DFT results

With r2SCAN, we obtain for a Cd atom occupying an In lattice site (Cd_In) (site 5 of 5) in In5Ga2P4As3 (space group #8) (1/10 substitution) a lattice constant a of 18.18 Å, a lattice constant b of 4.101 Å, a lattice constant c of 10.18 Å, a mean distance from the doped site to its 4 nearest neighbours of 2.580 Å and a change in volume per atom of -0.257 %.

Calculations on the (100) surface of TiRh2 (space group Pnma) (10.5 Å film) with HSE12s yield a work function of 4.14 eV.